Simulation summary

Compound & Symmetry & Theory & Calculated density [g cm⁻³] & Mean nearest-neighbour distance [Å] & Lattice parameter a [Å] & b-axis length [Å] & Length of lattice vector c [Å] & β (conventional cell) [°] \\
\hline
monoclinic Ca$_{12}$SnSi$_3$O$_4$ & Pm, monoclinic & r²SCAN & 2.916 & 2.536 & 6.700 & 9.477 & 6.708 & 90.07 \\